At the HSE06 hybrid DFT level, the (001) surface plane of AgSn2Bi (P2_1/m, #11) (11.1 Å film) shows a near-Fermi-level density of states (DOS, window half-width ≈ 0.2 eV) of 0.341 states/eV per atom.
According to HSE06 hybrid DFT, a Sb atom occupying a P lattice site (4-fold site) in molybdenum diphosphide (Cmc2_1, #36) (1 in 24) has a near-Fermi-level density of states (DOS, window half-width ≈ 0.4 eV) of 0.116 states/eV per atom.
According to DFT (PBEsol), a Fe atom occupying a Ni lattice site in Ta2Rh5Ni (Pbam, #55) (1 in 4) has a substitution energy of 0.42 eV.
According to DFT (PBEsol), the (010) surface of Sc3Cu (Immm) (4.8 Å film) has a surface energy per unit area of 1.22 J/m^2.